| Crystal | Space group | Case | Theory | Remark | Mean distance from Be to 3 N neighbours (for the defect's Be) [Å] |
|---|---|---|---|---|---|
| wurtzite GaN | P63mc, no. 186 | Be on the Ga site complexed with As on the N site, Cs-symmetric defect, net charge +1 | HSE06 at r2SCAN's lattice | the structure may be metastable in r2SCAN; the structure changed as it relaxed | 1.697 |